transition-state theory on optB88-vdW//r2SCAN+rVV10 run on methylated amorphous SiO2 with 2.8 × 10¹⁴ Si-CH3/cm² and 1.4 × 10¹⁴ OH/cm² (SiOCH model), reaction O-H* + RuCp2 → O-Ru(C5H5)* + CpH (RuCp2 = bis(cyclopentadienyl)ruthenium) at a full inhibitor layer of (dimethylamino)trimethylsilane (bound by SiMe3(NMe2) + H* → SiC3H9* + C2H7N; 0.7 per nm²), lateral cell area 1.45 nm², under 10 Pa of gas (remark: not checked against measurements; one patch of a glass that a learned potential made; the slab may have a lower form; with estimated vibrations) finished: log10 of the net rate per site in s⁻¹, ignoring competing reactions (150 °C) = -21.3, log10 of the net rate per site in s⁻¹, ignoring competing reactions (250 °C) = -16.4, log10 of the net rate per site in s⁻¹, ignoring competing reactions (350 °C) = -13.1